Simulation summary

Ga-Zn-O in the amorphous phase (Ga:Zn at. ratio 5:1), O atom (bonded to 2 Ga and 1 Zn; 2.85 Å from the defect) at an O vacancy (charge 0; the missing O was bonded to 2 Ga and 1 Zn; nearest metals Ga at 1.4 Å, Ga at 1.6 Å, Zn at 2.3 Å, Ga at 2.8 Å and Ga at 3.2 Å); LAK on r²SCAN geometries (remark: such values missed their lab check; a learned potential made the glass); quadrupole coupling C_Q of ¹⁷O 5.13 MHz